Simulation summary

HSE gives Fe on the Co site (site 3 of 4) in Co7Pd3 (P-6m2, #187) (14.3% Fe doping) (remark: doubtful: the cell isn't fully relaxed) a DOS within ~0.4 eV of EF of 0.379 states/eV per atom, a degree of spin polarisation around EF of -40.31 %, a total spin moment per cell of 16.42 Bohr magnetons and a max. atomic spin moment ms of 3.399 Bohr magnetons.
r²SCAN+SOC predicts that Ta3Ti2VC6 (P-1, #2) has a DOS within ~0.4 eV of EF of 0.344 states/eV per atom.